First-principles data

scalar-relativistic r2SCAN gives an isolated pair of neutral Cu and Ag atoms (lowest electronic state found, the interaction energy over the bare nuclei's repulsion) (remark: not checked against measurements) a screening function at an interatomic distance of 0.3 Å of 0.131, a screening function at an interatomic distance of 0.35 Å of 0.103, a screening function at an interatomic distance of 0.4 Å of 0.0814, a screening function at an interatomic distance of 0.45 Å of 0.0660, a screening function at an interatomic distance of 0.5 Å of 0.0531 and a screening function at an interatomic distance of 0.6 Å of 0.0332.
PBE0-D3(BJ) gives the gas-phase reaction AsH2(NiPr2) → AsH + HNiPr2 (remark: not checked against measurements) a reaction enthalpy at 298 K of 112.6 kJ/mol and a molar reaction entropy Δ_rS_m at 298 K and 1 bar of 160 J/(mol K).
RPBE//r2SCAN+rVV10 gives the etch step Br2(g) → Br (on 1 Ga) + Br (on 1 N) (Br2 breaking its Br-Br bond) on clean GaN(10-10) surface (0.99 nm² surface cell) (remark: not checked against measurements) an E_ads = E(surface + reactant) − E(surface) − E(reactant) of -0.67 eV and a reaction energy from separated reactants to product of -1.11 eV.
B2GP-PLYP-D3(BJ)//ωB97X-D3(BJ) gives the reaction MoBr2(CO)(g) + e⁻ → MoBr2(g) + CO⁺(g) + 2e⁻ (remark: not checked against measurements) a thermodynamic threshold energy at 0 K of 15.15 eV.
transition-state theory on rev-vdW-DF2//r2SCAN+rVV10 predicts that the reaction Ru(dmbd)(CO)3 → C9H9O3Ru* + H* (by C-H scission; Ru(dmbd)(CO)3 = tricarbonyl(2,3-dimethylbutadiene)ruthenium) at a full inhibitor layer of 3-hexyne (bound by hexyne → C6H9* + ½ H2; 3.2 per nm²), less one molecule per cell, on bare ruthenium(0001) (lateral cell area 1.57 nm², under 10 Pa of gas) (remark: not checked against measurements; a product has no bond to the surface, and might desorb; assumes that the H is carried off; with estimated vibrations) has a log10 of the site-normalized net reaction rate in s⁻¹ at 150 °C, with competing channels neglected of -14.7, a log10 of the site-normalized net reaction rate in s⁻¹ at 250 °C, with competing channels neglected of -12.5 and a log10 of the site-normalized net reaction rate in s⁻¹ at 350 °C, with competing channels neglected of -10.9.
binary-encounter-Bethe (BEB) theory on Hartree-Fock orbitals with an ωB97M-V threshold predicts that gaseous AlHMe (name: hydrido(methyl)aluminium) (remark: not checked against measurements) has a total ionisation cross section σ_ion for 8 eV electrons of 0.182 Å², a total ionisation cross section σ_ion for 10 eV electrons of 0.664 Å², a total ionisation cross section σ_ion for 12 eV electrons of 1.17 Å², a total ionisation cross section σ_ion for 15 eV electrons of 2.08 Å², a total ionisation cross section σ_ion for 20 eV electrons of 3.93 Å² and a total ionisation cross section σ_ion for 30 eV electrons of 6.01 Å².
r2SCAN on HSE06 geometries gives Cu_Zn–F_O in wurtzite zinc(II) oxide (charge +1, spin 1/2, about Cs symmetry, nucleus: F with 3 Zn at 2.10 to 2.12 Å, part of the defect, 2.48 Å from the atom with the most spin) (remark: in a test radical the isotropic part was over 25% off the all-electron value) a ¹⁹F isotropic hyperfine interaction A_iso of -23.3 MHz and an anisotropic ¹⁹F hyperfine constant b (A∥ = a + 2b) of 2.50 MHz.
rev-vdW-DF2 predicts that the elementary step SiHCl* → SiCl* + H* at the Si/Ti-terminated (0001) surface of Ti5Si3 (remark: not checked against measurements; the program warned about an electronic state) has a reaction energy for separately adsorbed reactants and products of -0.52 eV.